Task: estimate the r2SCAN meta-GGA result for Mn2ZnGa [P4/mmm, no. 123].
Answer: energy of formation -0.19 eV per atom

Task: estimate the r2SCAN meta-GGA result for RhPd5 [P4/mmm, no. 123].
Answer: energy of formation 0.02 eV per atom

Q: What does r²SCAN+U give for Ca2MoO4F [C2/m, no. 12]?
A: The energy of formation is -2.96 eV per atom.

Q: What does r²SCAN+U give for Co2P3O10 [P21/m, no. 11]?
A: The energy of formation is -2.09 eV per atom.

Task: estimate the r2SCAN meta-GGA result for ScNi2Zn4 [I4/mmm].
Answer: energy of formation -0.29 eV per atom

Q: What does r2SCAN meta-GGA give for MgSn2 [R-3m]?
A: The energy of formation is -0.04 eV per atom.

Task: estimate the r2SCAN meta-GGA result for ordered Zr0.25Ti0.75Ir [P4/mmm, no. 123].
Answer: energy of formation -0.94 eV per atom

Q: What does r2SCAN meta-GGA give for LiIrF5 [C2/c]?
A: The energy of formation is -2.10 eV per atom.

Task: estimate the r²SCAN+rVV10 result for Ga4SnSb2Te [I-42m].
Answer: energy of formation -0.19 eV per atom

Q: What does r²SCAN+U+rVV10 give for Cr2XeF10 [P-1, no. 2]?
A: The energy of formation is -2.16 eV per atom.

Q: What does r2SCAN meta-GGA give for La2YGaO [P4/mmm, no. 123]?
A: The energy of formation is -1.50 eV per atom.

Q: What does r2SCAN meta-GGA give for LaRhGa [P-62m, no. 189]?
A: The energy of formation is -0.85 eV per atom.

Q: What does r2SCAN meta-GGA give for ordered Cs0.25Rb0.5K0.25Au [R-3m, no. 166]?
A: The energy of formation is -0.31 eV per atom.

Q: What does r2SCAN meta-GGA give for Hf3Ir2Au3 [P-62m, no. 189]?
A: The energy of formation is -0.76 eV per atom.

Q: What does r²SCAN+rVV10 give for C14H10O2 [P-1]?
A: The energy of formation is -0.13 eV per atom.

Q: What does r²SCAN+U give for Ni3OF5 [P21, no. 4]?
A: The energy of formation is -2.00 eV per atom.